Q: What does GGA-PBEsol give for the band of the O-H stretch of OH bonded to Si (one mode per cell) at the reacting site after the step O-H* + HfCl4 → O-HfCl3* + HCl on α-quartz SiO<sub>2</sub>(10-10) with 7.6 vicinal silanols per nm² (slab model with a cell area of 1.3 nm²) (remark: not checked against measurements; the product may have lower forms)?
A: The absolute IR intensity A per cell (E-field perpendicular to the surface) is 44 km/mol.

Task: estimate the HSE result for N on O's site next to Ti on Hf's site in monoclinic HfO2 [P21/c] (charge +2, spin 1/2, on the O site with 3 Hf at a mean 2.08 Å, about C1 symmetry, nucleus: Hf with 6 O at 2.04 to 2.23 Å and 1 N at 2.34 Å, 2.34 Å from the atom with the most spin) (remark: hardly checked against measurements for such a metal; the isotropic part lacks core polarization).
Answer: ¹⁷⁷Hf Fermi contact hyperfine interaction -11.1 MHz and dipolar ¹⁷⁷Hf hyperfine coupling constant T (A∥ = a<sub>iso</sub> + 2T) -0.49 MHz